Calculated properties

The recoil ejection of F from the surface of Si(100)-(2×1):H surface (one H per dimer atom) after substitution of F for H at 5.1 sites/nm² (6.846 eV F recoil perpendicular to and away from the surface, outermost site, 1 F–Si surface bond, cell area 1.18 nm², 0 K, one run) was studied in r2SCAN molecular dynamics, where its maximum force opposing ejection of the F atom equals 4.07 eV/Å, its outward normal displacement of F at peak force equals 0.45 angstrom, its polar ejection angle θ as the F clears the surface equals 18 deg, its lateral kinetic energy of the F atom as it clears the surface equals 0.07 eV, its kinetic energy in the slab upon escape of the fluorine atom equals 0.33 eV and its largest substrate-atom displacement u_max at the instant the emitted F gets clear equals 0.47 angstrom.